Relaxed structures from a DFT study of SiMe4 adsorbed on GaN(0001), with NH2 on three in four of the top Ga atoms and NH3 on the rest

They can include metastable forms and reference structures, such as a clean host or a free molecule. Learned potentials proposed many of the starting structures, and made any amorphous part.

A slab (C4Ga48H48N60Si), relaxed in r2SCAN+rVV10 with the first 57 atoms held:
161
Lattice="11.0056 0 0 -5.5028 9.5311 0 0 0 33" pbc="T T F"
H 1.828 0.011 5
H -0.904 1.588 5
H 1.828 3.165 5
H 7.331 3.188 5
H 4.598 4.766 5
H 7.33 6.342 5
H 1.827 6.365 5
H -0.904 7.942 5
H 1.828 9.52 5
N 7.339 0.003 6.02
N 4.586 1.588 5.954
N 10.085 1.588 6.02
N 1.836 3.18 6.02
N 7.339 3.174 6.02
N -0.917 4.766 5.954
N 4.582 4.766 6.02
N -3.667 6.357 6.02
N 1.836 6.351 6.02
N -0.921 7.942 6.02
N 4.586 7.943 5.954
N -3.667 9.528 6.02
Ga 3.708 0.068 6.603
Ga 0.917 1.588 6.64
Ga 6.341 1.589 6.604
Ga 3.708 3.109 6.603
Ga -1.795 3.245 6.604
Ga 0.839 4.766 6.603
Ga 6.42 4.766 6.64
Ga -1.795 6.286 6.603
Ga 3.708 6.422 6.603
Ga 0.917 7.943 6.64
Ga 6.342 7.943 6.603
Ga 3.708 9.463 6.604
N 3.668 0 8.56
N 9.171 0 8.56
N 0.917 1.589 8.56
N 6.42 1.589 8.56
N -1.834 3.177 8.56
N 3.668 3.177 8.56
N 0.917 4.766 8.56
N 6.42 4.766 8.56
N -1.834 6.354 8.56
N 3.668 6.354 8.56
N -4.586 7.943 8.56
N 0.917 7.943 8.56
Ga 1.834 0 9.198
Ga 7.337 0 9.198
Ga -0.917 1.589 9.198
Ga 4.586 1.589 9.198
Ga 1.834 3.177 9.198
Ga 7.337 3.177 9.198
Ga -0.917 4.766 9.198
Ga 4.586 4.766 9.198
Ga -3.668 6.354 9.198
Ga 1.834 6.354 9.198
Ga -0.917 7.943 9.198
Ga 4.586 7.943 9.198
N 1.836 0.003 11.144
N -0.912 1.586 11.137
N 4.587 1.587 11.146
N 1.831 3.172 11.136
N 7.337 3.183 11.137
N -0.919 4.767 11.146
N 4.593 4.765 11.136
N 1.832 6.36 11.136
N 7.334 6.354 11.144
N -0.915 7.94 11.145
N 4.587 7.944 11.146
N 1.829 9.528 11.138
Ga 9.164 0.004 11.781
Ga 0.917 1.588 11.802
Ga 6.428 1.593 11.782
Ga 3.665 3.182 11.776
Ga 9.171 3.169 11.781
Ga 0.923 4.767 11.777
Ga 6.421 4.766 11.805
Ga 3.666 6.348 11.777
Ga -1.84 6.356 11.792
Ga -4.582 7.946 11.791
Ga 0.917 7.944 11.805
Ga -1.832 9.526 11.791
N 9.156 0.004 13.722
N 0.917 1.587 13.741
N 6.433 1.599 13.724
N 3.664 3.184 13.714
N 9.174 3.163 13.721
N 0.927 4.767 13.714
N 6.422 4.767 13.744
N 3.664 6.344 13.715
N -1.845 6.351 13.746
N 0.916 7.944 13.745
N -4.585 7.953 13.744
N -1.825 9.524 13.745
Ga 4.593 1.602 14.286
Ga -0.909 4.755 14.284
Ga 4.57 7.94 14.285
Ga 1.843 0.013 14.401
Ga 7.324 0.002 14.4
Ga 10.093 1.576 14.394
Ga 1.833 3.179 14.389
Ga 7.347 3.188 14.4
Ga 4.585 4.762 14.394
Ga 1.837 6.354 14.394
Ga 7.32 6.356 14.407
Ga -0.91 7.928 14.407
N 7.185 0.074 16.314
N 1.982 0.16 16.303
N 10.109 1.421 16.307
N 4.653 1.695 16.276
N 1.735 3.187 16.302
N 7.482 3.278 16.314
N -0.852 4.663 16.274
N 4.619 4.665 16.307
N 1.901 6.43 16.307
N 7.119 6.402 16.309
N -0.85 7.732 16.31
N 4.459 7.935 16.275
H 4.696 2.7 16.54
H -0.005 4.12 16.531
H 3.566 7.471 16.536
H 5.496 1.183 16.587
H 1.849 2.206 16.572
H -1.716 4.191 16.591
H 5.409 5.25 16.59
H 1.001 6.825 16.59
H 4.48 8.919 16.587
H 8.046 0.448 16.706
H 3.8 1.28 16.656
H -0.057 1.871 16.663
H 9.359 1.979 16.707
H 7.381 2.346 16.707
H 2.553 3.636 16.705
H 6.673 3.772 16.681
H 3.819 5.149 16.703
H 1.881 5.495 16.705
H -0.778 5.611 16.652
H -3.657 7.303 16.711
H 5.245 7.402 16.654
H -1.744 7.477 16.71
H 1.653 8.658 16.683
H -2.845 9.049 16.7
H 1.118 0.067 16.825
H 7.617 5.688 16.828
H -0.483 8.52 16.832
H 10.638 0.286 18.627
H 2.641 1.238 18.666
H 0.413 3.27 18.676
C 10.791 0.164 19.703
C 2.632 1.278 19.758
C 0.25 3.184 19.754
H -0.818 3.311 19.95
H 5.718 8.706 19.881
H 3.058 0.343 20.132
H 3.29 2.093 20.069
H 9.802 0.183 20.169
H 0.778 4.015 20.23
Si 0.879 1.532 20.372
C 0.852 1.495 22.244
H 1.184 0.527 22.627
H -0.155 1.674 22.629
H 1.509 2.259 22.666

A slab (C4Ga48H48N60Si), relaxed in r2SCAN+rVV10 with the first 57 atoms held:
161
Lattice="11.0056 0 0 -5.5028 9.5311 0 0 0 33" pbc="T T F"
H 1.828 0.011 5
H -0.904 1.588 5
H 1.828 3.165 5
H 7.331 3.188 5
H 4.598 4.766 5
H 7.33 6.342 5
H 1.827 6.365 5
H -0.904 7.942 5
H 1.828 9.52 5
N 7.339 0.003 6.02
N 4.586 1.588 5.954
N 10.085 1.588 6.02
N 1.836 3.18 6.02
N 7.339 3.174 6.02
N -0.917 4.766 5.954
N 4.582 4.766 6.02
N -3.667 6.357 6.02
N 1.836 6.351 6.02
N -0.921 7.942 6.02
N 4.586 7.943 5.954
N -3.667 9.528 6.02
Ga 3.708 0.068 6.603
Ga 0.917 1.588 6.64
Ga 6.341 1.589 6.604
Ga 3.708 3.109 6.603
Ga -1.795 3.245 6.604
Ga 0.839 4.766 6.603
Ga 6.42 4.766 6.64
Ga -1.795 6.286 6.603
Ga 3.708 6.422 6.603
Ga 0.917 7.943 6.64
Ga 6.342 7.943 6.603
Ga 3.708 9.463 6.604
N 3.668 0 8.56
N 9.171 0 8.56
N 0.917 1.589 8.56
N 6.42 1.589 8.56
N -1.834 3.177 8.56
N 3.668 3.177 8.56
N 0.917 4.766 8.56
N 6.42 4.766 8.56
N -1.834 6.354 8.56
N 3.668 6.354 8.56
N -4.586 7.943 8.56
N 0.917 7.943 8.56
Ga 1.834 0 9.198
Ga 7.337 0 9.198
Ga -0.917 1.589 9.198
Ga 4.586 1.589 9.198
Ga 1.834 3.177 9.198
Ga 7.337 3.177 9.198
Ga -0.917 4.766 9.198
Ga 4.586 4.766 9.198
Ga -3.668 6.354 9.198
Ga 1.834 6.354 9.198
Ga -0.917 7.943 9.198
Ga 4.586 7.943 9.198
N 1.836 0.003 11.145
N -0.912 1.585 11.137
N 4.586 1.587 11.146
N 1.831 3.172 11.136
N 7.337 3.183 11.137
N -0.919 4.767 11.146
N 4.592 4.765 11.136
N 1.832 6.361 11.136
N 7.333 6.354 11.144
N -0.915 7.941 11.144
N 4.587 7.944 11.146
N 1.829 9.528 11.138
Ga 9.164 0.004 11.783
Ga 0.916 1.587 11.803
Ga 6.427 1.593 11.782
Ga 3.665 3.182 11.777
Ga 9.171 3.168 11.78
Ga 0.924 4.767 11.775
Ga 6.421 4.766 11.804
Ga 3.667 6.349 11.777
Ga -1.84 6.357 11.79
Ga -4.582 7.947 11.792
Ga 0.916 7.944 11.804
Ga -1.833 9.526 11.792
N 9.155 0.005 13.725
N 0.917 1.586 13.742
N 6.432 1.599 13.723
N 3.663 3.185 13.715
N 9.175 3.161 13.72
N 0.929 4.768 13.711
N 6.422 4.767 13.743
N 3.666 6.345 13.715
N -1.846 6.352 13.743
N 0.915 7.944 13.744
N -4.584 7.955 13.746
N -1.825 9.524 13.747
Ga 4.592 1.603 14.286
Ga -0.908 4.756 14.276
Ga 4.571 7.942 14.288
Ga 1.844 0.015 14.406
Ga 7.323 0.003 14.401
Ga 10.093 1.576 14.399
Ga 1.831 3.18 14.389
Ga 7.347 3.188 14.396
Ga 4.585 4.763 14.394
Ga 1.838 6.356 14.393
Ga 7.32 6.356 14.406
Ga -0.91 7.927 14.407
N 7.177 0.075 16.315
N 1.985 0.167 16.309
N 10.104 1.421 16.315
N 4.645 1.698 16.278
N 1.73 3.191 16.302
N 7.482 3.27 16.311
N -0.853 4.654 16.26
N 4.623 4.665 16.307
N 1.902 6.443 16.303
N 7.115 6.409 16.306
N -0.854 7.726 16.311
N 4.459 7.941 16.279
H 4.692 2.703 16.538
H -0.006 4.108 16.513
H 3.562 7.482 16.537
H 5.485 1.181 16.589
H 1.848 2.214 16.581
H -1.718 4.178 16.566
H 5.414 5.25 16.589
H 0.996 6.825 16.586
H 4.487 8.925 16.593
H 8.038 0.448 16.708
H 3.786 1.286 16.651
H -0.068 1.876 16.678
H 9.346 1.979 16.702
H 7.362 2.338 16.7
H 2.546 3.648 16.7
H 6.684 3.781 16.679
H 3.824 5.148 16.708
H 1.9 5.516 16.716
H -0.782 5.595 16.655
H -3.676 7.317 16.699
H 5.241 7.399 16.654
H -1.751 7.465 16.704
H 1.646 8.657 16.679
H -2.854 9.045 16.707
H 1.117 0.093 16.829
H 7.617 5.711 16.843
H -0.496 8.517 16.834
H 0.87 4.355 18.562
H 8.42 4.423 18.584
H 0.688 5.979 19.24
H -2.266 6.052 19.212
H -0.896 2.086 19.379
C 0.713 4.914 19.488
C -2.373 4.999 19.489
H 1.592 4.745 20.116
H 7.752 4.917 20.132
C -0.897 2.487 20.397
Si -0.844 4.359 20.371
H -0.03 2.07 20.915
H 9.212 2.116 20.898
C -0.831 5.029 22.12
H -0.81 6.122 22.123
H -1.719 4.715 22.673
H 0.045 4.682 22.673

A slab (C4Ga48H48N60Si), relaxed in r2SCAN+rVV10 with the first 57 atoms held:
161
Lattice="11.0056 0 0 -5.5028 9.5311 0 0 0 33" pbc="T T F"
H 1.828 0.011 5
H -0.904 1.588 5
H 1.828 3.165 5
H 7.331 3.188 5
H 4.598 4.766 5
H 7.33 6.342 5
H 1.827 6.365 5
H -0.904 7.942 5
H 1.828 9.52 5
N 7.339 0.003 6.02
N 4.586 1.588 5.954
N 10.085 1.588 6.02
N 1.836 3.18 6.02
N 7.339 3.174 6.02
N -0.917 4.766 5.954
N 4.582 4.766 6.02
N -3.667 6.357 6.02
N 1.836 6.351 6.02
N -0.921 7.942 6.02
N 4.586 7.943 5.954
N -3.667 9.528 6.02
Ga 3.708 0.068 6.603
Ga 0.917 1.588 6.64
Ga 6.341 1.589 6.604
Ga 3.708 3.109 6.603
Ga -1.795 3.245 6.604
Ga 0.839 4.766 6.603
Ga 6.42 4.766 6.64
Ga -1.795 6.286 6.603
Ga 3.708 6.422 6.603
Ga 0.917 7.943 6.64
Ga 6.342 7.943 6.603
Ga 3.708 9.463 6.604
N 3.668 0 8.56
N 9.171 0 8.56
N 0.917 1.589 8.56
N 6.42 1.589 8.56
N -1.834 3.177 8.56
N 3.668 3.177 8.56
N 0.917 4.766 8.56
N 6.42 4.766 8.56
N -1.834 6.354 8.56
N 3.668 6.354 8.56
N -4.586 7.943 8.56
N 0.917 7.943 8.56
Ga 1.834 0 9.198
Ga 7.337 0 9.198
Ga -0.917 1.589 9.198
Ga 4.586 1.589 9.198
Ga 1.834 3.177 9.198
Ga 7.337 3.177 9.198
Ga -0.917 4.766 9.198
Ga 4.586 4.766 9.198
Ga -3.668 6.354 9.198
Ga 1.834 6.354 9.198
Ga -0.917 7.943 9.198
Ga 4.586 7.943 9.198
N 1.835 0.004 11.144
N -0.912 1.586 11.138
N 4.586 1.587 11.146
N 1.83 3.172 11.136
N 7.337 3.183 11.137
N -0.919 4.767 11.146
N 4.592 4.766 11.136
N 1.832 6.361 11.136
N 7.334 6.355 11.144
N -0.915 7.94 11.144
N 4.587 7.945 11.146
N 1.829 9.528 11.137
Ga 9.164 0.005 11.783
Ga 0.916 1.588 11.804
Ga 6.428 1.593 11.781
Ga 3.664 3.183 11.775
Ga 9.171 3.169 11.782
Ga 0.923 4.767 11.777
Ga 6.421 4.767 11.803
Ga 3.666 6.349 11.777
Ga -1.84 6.356 11.792
Ga -4.582 7.947 11.792
Ga 0.917 7.944 11.804
Ga -1.833 9.525 11.79
N 9.155 0.006 13.725
N 0.916 1.587 13.743
N 6.433 1.6 13.722
N 3.661 3.186 13.713
N 9.175 3.162 13.723
N 0.927 4.768 13.715
N 6.422 4.769 13.742
N 3.665 6.346 13.715
N -1.845 6.35 13.745
N 0.915 7.944 13.744
N -4.584 7.955 13.745
N -1.826 9.523 13.743
Ga 4.591 1.602 14.277
Ga -0.909 4.754 14.287
Ga 4.571 7.942 14.287
Ga 1.844 0.016 14.404
Ga 7.323 0.004 14.4
Ga 10.093 1.576 14.4
Ga 1.831 3.18 14.393
Ga 7.346 3.19 14.397
Ga 4.585 4.763 14.39
Ga 1.838 6.356 14.394
Ga 7.32 6.357 14.406
Ga -0.911 7.927 14.405
N 7.177 0.075 16.316
N 1.988 0.17 16.305
N 10.106 1.417 16.314
N 4.644 1.701 16.265
N 1.727 3.197 16.305
N 7.48 3.282 16.311
N -0.854 4.665 16.278
N 4.623 4.668 16.302
N 1.905 6.436 16.307
N 7.119 6.404 16.309
N -0.843 7.733 16.306
N 4.465 7.941 16.278
H 4.699 2.707 16.52
H -0.007 4.121 16.54
H 3.572 7.478 16.54
H 5.479 1.18 16.581
H 3.78 1.3 16.638
H 1.847 2.222 16.591
H -1.72 4.195 16.591
H 5.415 5.253 16.584
H -0.782 5.615 16.648
H 1.002 6.826 16.589
H 4.491 8.926 16.59
H 8.033 0.456 16.71
H -0.065 1.872 16.676
H 9.352 1.972 16.71
H 7.388 2.348 16.701
H 2.536 3.658 16.709
H 6.67 3.769 16.683
H 3.824 5.153 16.701
H 1.888 5.502 16.707
H -3.65 7.304 16.708
H 5.252 7.404 16.651
H -1.734 7.501 16.727
H 1.656 8.658 16.682
H -2.853 9.05 16.708
H 1.122 0.102 16.828
H 7.62 5.689 16.825
H -0.448 8.514 16.817
H 3.985 0.082 18.569
H 3.933 3.375 18.598
H 6.529 1.763 18.804
C 3.659 3.191 19.64
C 3.879 0.122 19.655
H 2.575 3.054 19.684
H 2.815 0.021 19.885
C 6.393 1.842 19.886
H -1.105 8.784 20.068
H 6.824 2.794 20.205
H 3.901 4.1 20.197
H 6.976 1.04 20.346
Si 4.58 1.721 20.345
C 4.394 1.706 22.209
H 3.342 1.653 22.5
H 4.904 0.848 22.653
H 4.815 2.609 22.656
